Computed values

Al4As3N (space group Pm-3m, cubic) by PW91 (remark: doubtful: it includes the strain energy of another functional's geometry) -> excess enthalpy over a mechanical mixture of Fm-3m AlN and Fm-3m AlAs 484.4 meV per atom